AlN (P6$_3$mc, No. 186), ordered alloy with Si on 1 of 8 N sites, wurtzite structure, neutral Al8N7Si cell of symmetry P3m1
functional: PBEsol
average cell edge a reduced to the host unit cell: 3.207 Å
mean c lattice constant per host cell: 5.217 Å